Sn3Si5CGe7 [Cm], neutral vacancy on the Si sublattice (site 3 of 5), 48-site supercell, all Δμ = 0 relative to the elemental phases / PET-MAD-S 1.6 (machine-learned potential) / ΔEf: 2.95 eV
rock-salt silver bromide [Fm-3m], substitutional O on the Br site, 1 in every 16 substituted / r2SCAN+D3(BJ)-ATM / substitutional energy: 1.95 eV
rock-salt magnesium selenide [Fm-3m], substitutional Hf on the Mg site, 1 in every 16 substituted / WC (remark: doubtful: it includes the strain energy of another functional's geometry) / substitutional energy: 2.31 eV
SnHgSe2 [R3m], sheet, layer number N = 1 / HLE17 / calculated direct band gap: 0.780 eV